Within r2SCAN, Cu2 Li1 P1 (space group P-3m1) is found to have a ρ of 5.29 g/cm3, an E_hull (compound itself excluded from the hull) of 45 meV/atom, an E_coh of 3.52 eV per atom and an electronic density of states at the Fermi level N(EF) of 0.10 per eV per atom. Fe1 O6 Sc3 (space group Amm2) was studied in r2SCAN, where its ρ equals 4.35 g/cm3 and its E_coh equals 6.61 eV per atom. Ge2 Rh3 V1 (space group P21/m) was studied in r2SCAN, where its ρ equals 9.89 g/cm3, its E_hull (compound itself excluded from the hull) equals 31 meV/atom, its E_coh equals 5.31 eV per atom and its electronic density of states at the Fermi level N(EF) equals 0.63 per eV per atom. Within r2SCAN, RbPd3TlPb4 (space group P6/mmm) is found to have a ρ of 9.28 g/cm3, an E_hull (compound itself excluded from the hull) of 39 meV/atom, an E_coh of 3.18 eV per atom and an electronic density of states at the Fermi level N(EF) of 0.50 per eV per atom. Within r2SCAN, Bi1 O6 Sr2 V1 (space group Cmc21) is found to have a ρ of 5.33 g/cm3 and an E_coh of 5.44 eV per atom. Within r2SCAN, Ag1 F6 Na1 Rb2 (space group Fm-3m) is found to have a ρ of 4.32 g/cm3, an E_hull (compound itself excluded from the hull) of -54 meV/atom and an E_coh of 3.44 eV per atom. Cs2 K1 Mg3 P3 (space group P-62m) was studied in r2SCAN, where its ρ equals 2.79 g/cm3, its E_hull (compound itself excluded from the hull) equals 178 meV/atom and its E_coh equals 2.56 eV per atom. Within r²SCAN+rVV10, Bi2 Ca1 Cs2 Mg1 (space group Ibam) is found to have a ρ of 5.06 g/cm3, an E_hull (compound itself excluded from the hull) of 6 meV/atom and an E_coh of 2.56 eV per atom. sulvanite Cu3NbSe4 (space group P-43m) was studied in r²SCAN+rVV10, where its ρ equals 5.63 g/cm3, its E_hull (compound itself excluded from the hull) equals -72 meV/atom and its E_coh equals 4.32 eV per atom. Cu1 F8 Pb1 (space group C2/m) was studied in r2SCAN, where its ρ equals 5.21 g/cm3 and its E_coh equals 2.95 eV per atom. Fe5 Na1 O8 (space group P4332) was studied in r²SCAN+U, where its ρ equals 4.73 g/cm3 and its E_hull (compound itself excluded from the hull) equals -1 meV/atom. Within r2SCAN, As2 Hf1 Ni4 (space group P42/mnm) is found to have a ρ of 10.26 g/cm3, an E_hull (compound itself excluded from the hull) of 12 meV/atom, an E_coh of 4.89 eV per atom and an electronic density of states at the Fermi level N(EF) of 0.77 per eV per atom.